DFT results

formula; symmetry; system; theory; remark; result
CoFeGa2Hf2Ir2; P-4m2, no. 115; Al on the Ga site, 25% Al; vdW-DF; -; "density of states within about 0.4 eV of the Fermi level 0.391 states/eV per atom; spin polarisation near the Fermi level 1.25 %; net spin moment of the cell 1.683 μB; largest spin moment on one atom 0.948 μB"
Y2PtSi3; P6/mmm; Zn substituting for Si, 1 in 12; DFT (r2SCAN); -; density of states within about 0.4 eV of the Fermi level 0.348 states/eV per atom
AgAl8CuW2; P312, no. 149; neutral vacancy on the W sublattice (next to 9 Al and 3 Cu), 36-atom cell; DFT (PBEsol); -; density of states within about 0.4 eV of the Fermi level 0.480 states/eV per atom
C4Ge3Si; Pm, no. 6; Ga on the Si site, 1 in 4; DFT (PBEsol); -; density of states within about 0.4 eV of the Fermi level 0.236 states/eV per atom
L12 InPt3; -; -; rMS-RPBEl; -; density of states within about 0.4 eV of the Fermi level 0.681 states/eV per atom
GeNi2Pd2Si; P4mm, no. 99; Co on the Ni site, 1 in 8; TASK; -; density of states within about 0.4 eV of the Fermi level 0.172 states/eV per atom
Ti4Zn; I4/mmm, no. 139; -; DFT (r2SCAN); -; density of states within about 0.4 eV of the Fermi level 1.146 states/eV per atom
Cr2MnTi; F-43m, no. 216; neutral antisite Mn on the Cr sublattice (next to 4 Cr and 4 Mn), 32-atom cell; vdW-DF2; -; density of states within about 0.4 eV of the Fermi level 0.739 states/eV per atom
IrNaO6Pb2; R3, no. 146; -; hybrid DFT (HSE06); -; density of states within about 0.4 eV of the Fermi level 0.317 states/eV per atom
GaMo4Se8; I-4m2, no. 119; Te on the Se site (3-fold site), 1 in 16; DFT (r2SCAN); doubtful: the cells may differ in a second way, such as a distortion that only some of them made, so their differences needn't come from the stated change; "density of states within about 0.4 eV of the Fermi level 0.273 states/eV per atom; spin polarisation near the Fermi level -22.63 %; net spin moment of the cell 2 μB; largest spin moment on one atom 0.226 μB"
GeNi7PdSi7; Pm, no. 6; neutral vacancy on the Si sublattice (site 4 of 7), 32-atom cell; rev-vdW-DF2; -; density of states within about 0.4 eV of the Fermi level 0.314 states/eV per atom
FeCo14Ge; P4/mmm; -; OFR2; -; "density of states within about 0.4 eV of the Fermi level 1.053 states/eV per atom; spin polarisation near the Fermi level -62.79 %; largest spin moment on one atom 2.562 μB"
full-Heusler Co2FeGe; -; Mg on the Fe site, 1 in 8; DFT (PBEsol); -; "density of states within about 0.4 eV of the Fermi level 0.952 states/eV per atom; spin polarisation near the Fermi level -59.70 %; net spin moment of the cell 39.96 μB; largest spin moment on one atom 2.865 μB"
GaIn3Pd4Sr2; P-4m2, no. 115; K on the Sr site, 1 in 8; DFT (PBEsol); -; density of states within about 0.4 eV of the Fermi level 0.489 states/eV per atom
CsCuS3U; Cmcm, no. 63; -; DFT (r2SCAN); -; "density of states within about 0.4 eV of the Fermi level 0.322 states/eV per atom; spin polarisation near the Fermi level 99.99 %; largest spin moment on one atom 1.935 μB"
As3Ni4Y2Zn; P-4m2, no. 115; neutral interstitial Ni, 30-atom cell; HISS; -; density of states within about 0.4 eV of the Fermi level 0.317 states/eV per atom
Ga6LaY2; P-31m, no. 162; -; hybrid DFT (HSE06); -; density of states within about 0.4 eV of the Fermi level 0.346 states/eV per atom
As3Nb8P5; Pmm2, no. 25; Sb on the P site (site 3 of 5), 10% Sb; hybrid DFT (HSE06); -; density of states within about 0.4 eV of the Fermi level 0.162 states/eV per atom
Cu7Sc3Zn2; R-3m, no. 166; Ag on the Cu site (7-fold site), 14.3% Ag; DFT (r2SCAN); -; density of states within about 0.4 eV of the Fermi level 0.632 states/eV per atom
1T-Te2Zr; -; -; DFT (LDA); -; density of states within about 0.4 eV of the Fermi level 0.342 states/eV per atom
Ga2Mn2S5; P-3m1, no. 164; neutral H interstitial, 36-atom cell; rVV10; "not the ground state; doubtful: the moment doesn't fit the electron count, so bands are partly filled on this k-mesh"; "density of states within about 0.4 eV of the Fermi level 0.285 states/eV per atom; spin polarisation near the Fermi level 20.11 %; net spin moment of the cell 37.23 μB; largest spin moment on one atom 4.214 μB"
Ge3MoZr4; I4/mcm, no. 140; -; DFT (PBEsol); -; "density of states within about 0.4 eV of the Fermi level 0.627 states/eV per atom; shear modulus (Hill average) 76.88 GPa; Young's modulus (Hill average) 197.4 GPa; elastic constant C11 284.4 GPa; elastic constant C12 112.3 GPa; elastic constant C13 74.47 GPa"
Y4BiAs2Se; P2/m; Ta substituting for Y (next to 3 As, 2 Bi and 1 Se), 1 in 16; N12; -; density of states within about 0.4 eV of the Fermi level 0.330 states/eV per atom
rock-salt InP; -; Y on the In site, 1 in 16; r2SCAN+SOC; -; density of states within about 0.4 eV of the Fermi level 0.441 states/eV per atom